First-principles data

When outward diffusion of H at the Rh(111) surface (the most weakly bound atom of an adsorbed layer of 10.6 H atoms/nm² (6 per cell), with the others left on the surface, from its most stable site 2.15 to 4.3 Å deep to that up to 2.15 Å deep, no tunneling) is calculated with RPBE + harmonic transition-state theory on rescaled rev-vdW-DF2 geometries and vibrations (remark: not checked against measurements), the log10 k (k in s⁻¹) at 200 °C is 7.7, the log10 k (k in s⁻¹) at 300 °C is 8.6 and the log10 k (k in s⁻¹) at 400 °C is 9.2.
We ran transition-state theory on ωB97M(2)//PBE0-D3(BJ) with Lindemann falloff on the gas-phase reaction SiF3CH3 → CH3F + SiF2 (remark: the same calculation in ωB97M-V missed its lab check on main-group rates) and found that its log10 of the rate coefficient in s⁻¹ at 300 °C with N₂ as bath gas at 100 Pa is -32.6.